DFT results

Compound	Symmetry	System	Method	Remark	Isotropic ⁹¹Zr HFCC [MHz]
alpha-quartz silicon(IV) oxide	-	Zr_Si–N_O center, charge +2, spin 1/2, about C1 symmetry, nucleus: Zr with 6 O at 1.87 to 2.89 Å and 1 N at 2.17 Å, part of the defect, 2.17 Å from the atom with the most spin	HSE	the isotropic part is numerically unsure by about 3 MHz; the isotropic part lacks core polarization	17.1
ZrSiO4	I41/amd	P on Si's site next to a vacancy of Si, charge 0, spin 1/2, about Cs symmetry, nucleus: Zr with 8 O at 2.11 to 2.27 Å, 4.83 Å from the atom with the most spin	HSE	the isotropic part is numerically unsure by about 3 MHz; the isotropic part lacks core polarization	0.47
monoclinic ZrO2	P21/c	Ru on Zr's site, charge -1, spin 1/2, about C1 symmetry, nucleus: Zr with 7 O at 2.05 to 2.29 Å, 3.33 Å from the atom with the most spin	PBEsol on HSE06 geometries	hardly checked against measurements for such a metal; the isotropic part is numerically unsure by about 3 MHz; the isotropic part lacks core polarization	-10.9
c-diindium trioxide	-	Zr_In–Mg_In center, charge +1, spin 1/2, on the In site with 6 O at a mean 2.18 Å and the In site with 6 O at a mean 2.19 Å, about C1 symmetry, nucleus: Zr with 6 O at 2.05 to 2.20 Å, part of the defect, 4.98 Å from the atom with the most spin	PBEsol on HSE06 geometries	the isotropic part is numerically unsure by about 3 MHz; the isotropic part lacks core polarization	-0.13
ordered Hf0.5Zr0.5O2	Pc	La_Zr–Ga_Hf center, polar orthorhombic phase, Hf and Zr in alternate (001) planes, charge -1, spin 1/2, about C1 symmetry, nucleus: Zr with 7 O at 2.05 to 2.30 Å, 2.15 Å from the atom with the most spin	PBEsol on HSE06 geometries	this charge is never the stable one; the isotropic part is numerically unsure by about 3 MHz; the isotropic part lacks core polarization	9.70
wurtzite aluminium nitride	P63mc	Zr_Al–Zn_Al center, charge +1, spin 1/2, about Cs symmetry, nucleus: Zr with 5 N at 2.03 to 2.93 Å, part of the defect, 4.98 Å from the atom with the most spin	DD-PBE0 on HSE06 geometries	the isotropic part is numerically unsure by about 3 MHz; the isotropic part lacks core polarization	-9.80
monoclinic hafnium(IV) oxide	P21/c	v_O–Zr_Hf center, charge -1, spin 1/2, on the O site with 4 Hf at a mean 2.20 Å, about C1 symmetry, nucleus: Zr with 6 O at 2.12 to 2.28 Å, part of the defect and with the most spin	PBEsol on HSE06 geometries	hardly checked against measurements for such a metal; much of the isotropic part may be the PAW potential's error; the isotropic part is numerically unsure by about 3 MHz; the orbital term is left out, and may be large; the isotropic part lacks core polarization	32.9
alpha-aluminum(III) oxide	R-3c	Zr_Al–F_O center, charge +1, spin 1/2, about C1 symmetry, nucleus: Zr with 5 O at 1.99 to 2.16 Å and 1 F at 2.12 Å, part of the defect and with the most spin	DD-PBE0 on HSE06 geometries	hardly checked against measurements for such a metal; much of the isotropic part may be the PAW potential's error; the isotropic part is numerically unsure by about 3 MHz; the orbital term is left out, and may be large; the isotropic part lacks core polarization	161